Simulation summary

At the r²SCAN level, FrHO (space group Cmc2_1) shows a cell volume per atom of 20 Å³ per atom.

At the GGA-PBEsol level, cadmium incorporated on the tantalum sublattice in 6H-Ba4Ta2O9 (space group P6_3/m) (substituted fraction x = 1/4) shows an energy of substitution of 12.3 eV.

At the r²SCAN+D3(BJ) level, the (100) facet of BaMg2PtAu (space group I4mm) (t_film = 6.6 Å) shows a specific surface energy of 1.0 J/m2.

According to r²SCAN, the (0001) facet of TaZn3 (space group P6_3/mmc) (t_film = 11.1 Å) has a specific surface energy of 1.9 J/m2.

At the HLE17 level, MgCd3Se4 (space group P-43m) shows a computed band gap of 2.0 eV.

According to HSE, yttrium incorporated on the lanthanum sublattice (13-fold site) in La3Zn2 (space group I4/mmm) (substituted fraction x = 1/15) has an average DOS within approximately ±0.4 eV of the Fermi level of 0.761 states/eV per atom.

According to r²SCAN, the (100) surface of NbNiGe (space group Pnma) (12.5 Å film) has an average DOS within approximately ±0.2 eV of the Fermi level of 0.812 states/eV per atom.

According to TASK, the (100) surface of Ca2Al3 (space group Fdd2) (5.1 Å film) has an average DOS within approximately ±0.2 eV of the Fermi level of 0.384 states/eV per atom.

According to LDA, the (110) facet of Ti5Ni3 (space group P4/mmm) (t_film = 4.2 Å) (remark: doubtful: it includes the strain energy of another functional's geometry) has a specific surface energy of 2.1 J/m2.

At the HSE level, titanium incorporated on the tantalum sublattice in KLa2TaO6 (space group R3) (substituted fraction x = 1/4) shows an energy of substitution of 2.9 eV.

At the GGA-PBEsol level, a (100) film of TiPd (≈11 Å thick, Pd → Pt substitution at the outermost Pd sites) shows an E_vac − EF of 4.1 eV.

According to WC, the (11-20) surface of SrCu2Se2 (space group P-3m1) (10.3 Å film) has an ionization energy of 3.7 eV.

According to GGA-PBEsol, the (100) facet of SrCo2Sb2 (space group I4/mmm) (t_film = 8.6 Å) has a specific surface energy of 1.0 J/m2.

According to GGA-PBEsol, the (001) facet of CsAlSe2 (space group C2/c) (t_film = 22.2 Å) has an ionization energy of 5.2 eV.

According to HSE12s, the (100) facet of MgLa2P2 (space group P4/mbm) (t_film = 11.5 Å) has a computed band gap of 0.0 eV.

According to WC, rhodium incorporated on the molybdenum sublattice in A15 Mo3Ge (substituted fraction x = 1/24) has an average DOS within approximately ±0.4 eV of the Fermi level of 0.570 states/eV per atom.

According to GGA-PBEsol, the (11-20) surface of BeHgZn2S4 (space group R3m) (9.4 Å film) has an ionization energy of 5.8 eV.

At the LDA level, the (100) surface of ScCuB (space group Cmcm) (3.4 Å film) shows an average DOS within approximately ±0.2 eV of the Fermi level of 1.061 states/eV per atom.

According to GGA-PBEsol, Hf substituting for Ru in SrRuO3 (space group I4/mcm) (1 in 8) has an energy of substitution of -7.7 eV.

At the r²SCAN level, germanium incorporated on the silicon sublattice in SrPt2CuSi2 (space group P-3m1) (substituted fraction x = 1/8) shows an energy of substitution of 0.3 eV.

According to HSE, the (10-10) facet of Sc2GeSe (space group R-3m) (t_film = 6.6 Å) has a computed band gap of 0.0 eV.

At the LDA level, copper incorporated on the rhodium sublattice in ZrRhAs (space group Pnma) (12.5% Cu substitution) shows an average DOS within approximately ±0.4 eV of the Fermi level of 0.410 states/eV per atom.

At the GGA-PBEsol level, Co4PtNi (space group Pmm2) shows a total magnetic moment per atom of 1.3 μB per atom.

At the HSE level, a neutral native oxygen interstitial in Mg3CdZn3O7 (space group Cm) (28-atom simulation cell, with respect to the elemental phases) (remark: doubtful: it includes the strain energy of another functional's geometry) shows a formation energy E_f of 1.6 eV.